DFT results

At the r2SCAN+rVV10 level, KCuUSe3 (Cmcm) shows a NN Cu–Se separation of 2.42 Å, a NN U–Se separation of 2.83 Å and a NN K–Se separation of 3.28 Å.